Experimentally, bulk BaO (rocksalt, Fm-3m) has a band gap of 4.0 eV. When the (001) surface of rock-salt BaO (Fm-3m) (5.5 Å film) is calculated with SCAN, the computed band gap is 2.24 eV.

When BaPbSe6V2 (P-6m2, #187) is calculated with DFT-PBE, the computed band gap is 0.00 eV.

We ran PBE0@PBE on MgSSeZn (Cm, #8) and found that its computed band gap is 3.33 eV.

We ran PBE+U on O3S5Ti3Zr (Amm2, #38) and found that its computed band gap is 0.00 eV.

When HfO8Zr3 (Immm, #71) is calculated with DFT-HSE06, the computed band gap is 5.22 eV.

When an isolated sheet of CuO2Sn (P4mm, #99) (layer count 3) is calculated with PBEsol+U, the computed band gap is 0.00 eV.

When HgSeTeZn (R3m, #160) is calculated with DFT (LDA), the computed band gap is 0.00 eV.

Experiment gives bulk CdS (sphalerite, F-43m) a band gap of 2.42 eV (298 K). When the (110) surface of zinc-blende CdS (F-43m) (16.8 Å film) is calculated with HSE06@PBE, the computed band gap is 2.18 eV.